Simulation summary

interstitial N at the Σ3 (111)[1-10] symmetric tilt grain boundary in CsCl-type RuAl, number of solute atoms per unit GB area = 1.62 nm⁻²
functional: RPBE
remark: not checked against measurements; the solute's site lies off the boundary plane
segregation energy from the same sort of site in bulk RuAl (negative if bound) at the most stable site: 0.16 eV